r2SCAN gives an O atom (bonded to 1 In, 1 Ga and 2 Zn at 1.88 to 2.31 Å) in a-In–Ga–Zn–O with cation ratio In:Ga:Zn = 1:1:2 (defect-free, quenched sample 6) (remark: such values missed their lab check; a learned potential made the glass; the sign means little, as η is near 1) a quadrupole coupling C_Q of ¹⁷O of -1.86 MHz and a field-gradient asymmetry η of 0.96. r2SCAN gives an O atom (bonded to 1 Ga and 2 Zn; 3.25 Å from the defect) at an O vacancy (charge 0; the missing O was bonded to 1 Ga and 2 Zn; nearest metals Zn at 1.5 Å, Ga at 1.6 Å, Zn at 1.8 Å, Zn at 3.4 Å and In at 3.6 Å) in amorphous In-Ga-Zn oxide (In:Ga:Zn = 1:1:4) (remark: such values missed their lab check; a learned potential made the glass) a quadrupole coupling C_Q of ¹⁷O of 5.43 MHz and a field-gradient asymmetry η of 0.61. a collision-limit estimate on ωB97M-V//PBE0-D3(BJ) predicts that the gas-phase reaction Si(NH2)(NMe2)3 → Si(NMe2)3 + NH2 (remark: not checked against measurements) has a log10 of an upper bound on the high-pressure rate constant in s⁻¹ (200 °C) of -33.1, a log10 of an upper bound on the high-pressure rate constant in s⁻¹ (300 °C) of -24.0 and a log10 of an upper bound on the high-pressure rate constant in s⁻¹ (400 °C) of -17.7. LAK + defect scattering theory gives an Y-on-Al antisite in intermetallic Al2Y (Fd-3m) (remark: not checked against measurements) a residual resistivity in the dilute limit of 52.3 μΩ cm per at.%. PBEsol predicts that Nb6 cluster adsorbed on monolayer WSe2 (unreacted with the surface) (remark: the same calculation in r2SCAN+rVV10 missed its lab check) has an energy of the heaped or upright form less the flat-lying form of -2.40 eV. r2SCAN+rVV10 predicts that the polar Pca2₁ phase of HfO2 with 6.25 cat.% Si (stress-free, one quasi-random Hf30Si2O64 cell, single domain, axis 1 the long one and 3 along the polarization as counted from fluorite) (remark: not checked against measurements) has a piezoelectric constant e33 of -1.93 C/m², a piezoelectric constant e31 of -2.50 C/m², a piezoelectric constant e32 of -1.57 C/m², a piezoelectric constant e15 of -0.60 C/m² and a piezoelectric constant e24 of 0.74 C/m². r2SCAN + T-matrix and Boltzmann transport gives a vacant Ga lattice site in α-Ga2O3 (R-3c) (charge -3, no free-carrier scattering, 1e20 defects/cm³, averaged over directions) (remark: this method missed its lab check on dopants that give free carriers; the defect's scattering is probably a little low; the change in the bonds probably reaches beyond the atoms calculated; a lower structure may have been missed; this charge state may not be the stable one) a lattice thermal conductivity at 200 K of 20.0 W/(m K), a lattice thermal conductivity at 400 K of 10.0 W/(m K) and a lattice thermal conductivity at 600 K of 6.83 W/(m K). ωB97M-V/SMD//B3LYP-D4 gives the aqueous cleavage of the Si-N bond of Si(NH2)3-NHSi(OH)3 (a cluster model of silicon nitride) by water (3 further explicit waters, in pure water, associative path) (remark: this method missed its lab check) a Gibbs energy of the fourth intermediate relative to the separated reactants (adduct, 25 °C) of 10.9 kJ/mol, a Gibbs energy of the fifth transition state relative to the separated reactants (Si-N breaks, 25 °C) of 30.8 kJ/mol and a Gibbs energy of the product complex relative to the separated reactants (25 °C) of -66.7 kJ/mol. r2SCAN+rVV10 predicts that the reaction HfCl4 → HfCl3* + Cl* at a full inhibitor layer of (dimethylamino)trimethylsilane (bound by SiMe3(NMe2) → SiC4H12N* + CH3*; 0.9 per nm²) on clean amorphous Al2O3 (1.11 nm² cell) (remark: not checked against measurements; an unconfirmed saddle; one patch of a glass that a learned potential made) has a transition-state energy (relative to the separated reactants) of -1.58 eV, an activation barrier (from the adsorbed state) of 0.85 eV and a shift of the transition-state energy by the inhibitor (inhibited less uninhibited surface, each at its best site) of 1.03 eV. HSE06 (partly with r2SCAN force constants) + T-matrix and Boltzmann transport predicts that an interstitial Na atom in Ge (charge +1, no free-carrier scattering, 1e20 defects/cm³) (remark: the same calculation in r2SCAN missed its lab check on dopants that give free carriers) has a mean phonon-defect scattering rate (0.5 THz) of 0.0062 ns⁻¹, a mean phonon-defect scattering rate (1 THz) of 0.12 ns⁻¹, a mean phonon-defect scattering rate (1.5 THz) of 0.89 ns⁻¹, a mean phonon-defect scattering rate (2 THz) of 13 ns⁻¹, a mean phonon-defect scattering rate (3 THz) of 65 ns⁻¹ and a mean phonon-defect scattering rate (4 THz) of 49 ns⁻¹. HSE06 gives a Ga vacancy with 2 added H near the amorphous SiO2/amorphous InGaZnO4 interface (2.6 Å into the amorphous InGaZnO4 from interface 1) (remark: one site in one model; the defect moves or rebonds away from this site; includes a wider rearrangement of the stack; not checked against measurements) a binding energy (positive if bound) relative to 2 free H atoms (charge +2 before and after) of 8.26 eV. r2SCAN with semicore states gives an O atom (bonded to 2 Ga and 1 Zn at 1.83 to 1.97 Å) in a-Ga-Zn-O (cation ratio Ga:Zn = 5:1) (defect-free, quenched sample 2) (remark: such values missed their lab check; a learned potential made the glass) a quadrupole coupling C_Q of ¹⁷O of 5.47 MHz.